Calculated properties

Within BLYP, the (10-10) surface of hexagonal NiSe (P63/mmc) (6.3 Å film) is found to have a surface formation energy of 0.29 J/m².
Within PBE, ScInAlN3 (11-20) (P3m1, trigonal) (9.4 Å film) (remark: doubtful: it includes the strain energy of another functional's geometry) is found to have a surface formation energy of 1.86 J/m².
Within PBE, CsLuS2 (11-20) (R-3m, rhombohedral) (6.0 Å film) is found to have a surface formation energy of 0.55 J/m².
Within PBEsol, the (10-10) surface of MnBi (P63/mmc) (14.6 Å film) is found to have a surface formation energy of 0.85 J/m².
Al5P2As3 (100) (I-4m2, tetragonal) (5.9 Å film) was studied in PET-MAD-S 1.6 (machine-learned potential), where its surface formation energy equals 0.94 J/m².
BaCd2P2 (10-11) (P-3m1, trigonal) (6.9 Å film) was studied in SevenNet-0 (machine-learned potential), where its surface formation energy equals 0.32 J/m².
Within PBE, Ti2NCl (11-20) (P-6m2, hexagonal) (9.0 Å film) is found to have a surface formation energy of 0.87 J/m².
CsI3 (010) (Pnma, orthorhombic) (10.2 Å film) was studied in PET-OMAD-S (machine-learned potential), where its surface formation energy equals 0.05 J/m².
Within r2SCAN, rock salt ScN (110) (Fm-3m, cubic) (8.0 Å film) (remark: doubtful: it includes the strain energy of another functional's geometry) is found to have a surface formation energy of 3.10 J/m².
The (110) surface of VAuZn2 (P4/mmm) (7.7 Å film) was studied in PBE (remark: doubtful: it includes the strain energy of another functional's geometry), where its surface formation energy equals 1.19 J/m².
Within PET-OMat-S (machine-learned potential), Ti2BC (100) (P21/m, monoclinic) (13.1 Å film) is found to have a surface formation energy of 1.60 J/m².
LaY (11-20) (P-6m2, hexagonal) (7.1 Å film) was studied in vdW-DF-C09 (remark: doubtful: it includes the strain energy of another functional's geometry), where its surface formation energy equals 1.20 J/m².
Fe2Ni (10-11) (P-3m1, trigonal) (5.9 Å film) was studied in PBE (remark: doubtful: it includes the strain energy of another functional's geometry), where its surface formation energy equals 2.30 J/m².
Within PBE, InCl (001) (Cmcm, orthorhombic) (15.8 Å film) is found to have a surface formation energy of 0.10 J/m².
Al3As2Bi (100) (I-4m2, tetragonal) (10.4 Å film) was studied in RPBE (remark: doubtful: it includes the strain energy of another functional's geometry), where its surface formation energy equals 0.46 J/m².
Within PBE, rock salt YS (001) (Fm-3m, cubic) (11.1 Å film) is found to have a surface formation energy of 0.58 J/m².
TiSi2-type TiGe2 (010) (10.8 Å film) was studied in LDA (remark: doubtful: it includes the strain energy of another functional's geometry), where its surface formation energy equals 1.63 J/m².
The (11-20) surface of ZrTiCS (R3m) (5.0 Å film) was studied in vdW-DF-cx (remark: doubtful: it includes the strain energy of another functional's geometry), where its surface formation energy equals 2.42 J/m².
Hg2ZnTe3 (010) (Imm2, orthorhombic) (20.6 Å film) was studied in PBEsol (remark: doubtful: it includes the strain energy of another functional's geometry), where its surface formation energy equals 0.19 J/m².
Rh (311) (17.1 Å film) was studied in MEAM (force field), where its surface formation energy equals 2.95 J/m².
Within rSCAN, Cu4Zn (110) (I4/m, tetragonal) (4.1 Å film) (remark: doubtful: it includes the strain energy of another functional's geometry) is found to have a surface formation energy of 1.80 J/m².
PtTe (11-20) (R-3m, rhombohedral) (7.9 Å film) was studied in PBE, where its surface formation energy equals 0.73 J/m².
Within MACE-MPA-0 (machine-learned potential), the (100) surface of Ti2PtPdSi2 (Pmn21) (5.7 Å film) is found to have a surface formation energy of 2.09 J/m².
Ti2CN (010) (Cmmm, orthorhombic) (17.0 Å film) was studied in LDA (remark: doubtful: it includes the strain energy of another functional's geometry), where its surface formation energy equals 1.92 J/m².